First-principles data

Ru5Ir (P-62m) by PBEsol => GH 218.3 GPa, Young's modulus E in the Hill approximation 543.8 GPa, C11 648.1 GPa, C12 202.3 GPa, C13 196.9 GPa, C33 722.3 GPa
V6PtAl (Pm-3) by PET-MAD-S 1.6 (machine-learned potential) => GH 74.65 GPa, Young's modulus E in the Hill approximation 196.3 GPa, C11 313.4 GPa, C12 108.8 GPa, C44 60.32 GPa, VRH Poisson's ratio 0.315
tetragonal InB2AlN4 (I-4, No. 82) by MACE-MPA-0+D3(BJ) (machine-learned potential) => GH 115.1 GPa, Young's modulus E in the Hill approximation 293.2 GPa, C11 390.9 GPa, C12 163.2 GPa, C13 173.1 GPa, C33 223.6 GPa
monoclinic ZnHg2S3 (Cc, No. 9) by PET-OMat-S (machine-learned potential) => GH 20.97 GPa, Young's modulus E in the Hill approximation 55.80 GPa, VRH Poisson's ratio 0.330, polycrystalline longitudinal sound velocity 3.605 km/s, transverse acoustic velocity vT in polycrystalline form 1.815 km/s, Debye temperature (elastic) 208.7 K
WMo2AlN4 (P3m1) by PET-OMAD-S (machine-learned potential) => GH 53.66 GPa, Young's modulus E in the Hill approximation 150.1 GPa, C11 281.7 GPa, C12 191.7 GPa, C13 214.4 GPa, C33 537.7 GPa
tetragonal BaLa3 (P4/mmm, No. 123) by PET-MAD-S 1.6 (machine-learned potential) => GH 6.09 GPa, Young's modulus E in the Hill approximation 16.50 GPa, C11 36.30 GPa, C12 7.85 GPa, C13 15.53 GPa, C33 21.84 GPa
rhombohedral CuInSiGeO6 (R3, No. 146) by SevenNet-0 (machine-learned potential) => GH 80.56 GPa, Young's modulus E in the Hill approximation 204.5 GPa, C11 309.0 GPa, C12 136.9 GPa, C13 70.82 GPa, C33 204.7 GPa
orthorhombic Sc5Al3N8 (Immm, No. 71) by PET-OMAD-S (machine-learned potential) => GH 161.6 GPa, Young's modulus E in the Hill approximation 387.1 GPa, VRH Poisson's ratio 0.198, polycrystalline longitudinal sound velocity 10.05 km/s, transverse acoustic velocity vT in polycrystalline form 6.168 km/s, Debye temperature (elastic) 934.3 K
rhombohedral Y5B (R-3m, No. 166) by PET-OMat-S (machine-learned potential) => GH 6.44 GPa, Young's modulus E in the Hill approximation 18.14 GPa, C11 37.84 GPa, C12 32.73 GPa, C13 24.20 GPa, C33 63.24 GPa
tetragonal AlAs (P4_2/mnm, No. 136) by PET-OMAD-S (machine-learned potential) => GH 16.89 GPa, Young's modulus E in the Hill approximation 46.44 GPa, C11 68.25 GPa, C12 63.25 GPa, C13 42.80 GPa, C33 130.5 GPa; vs experiment: AlAs (F-43m): shear modulus 42.4 GPa, Young's modulus 116 GPa
NaCl-type CsI by r2SCAN => GH 4.34 GPa, Young's modulus E in the Hill approximation 11.31 GPa, C11 24.02 GPa, C12 2.35 GPa, C44 2.09 GPa, max. Γ phonon freq. (computed cell) 64.41 cm^-1; vs experiment: CsI (cubic, Pm-3m): shear modulus 7.1 GPa (293 K, polycrystal average from single-crystal data), Young's modulus 18 GPa (293 K, polycrystal average from single-crystal data)
tetragonal Sc4Ru3In (P4/mmm, No. 123) by PET-OMat-S (machine-learned potential) => GH 49.80 GPa, Young's modulus E in the Hill approximation 130.8 GPa, C11 185.5 GPa, C12 87.29 GPa, C13 85.38 GPa, C33 164.4 GPa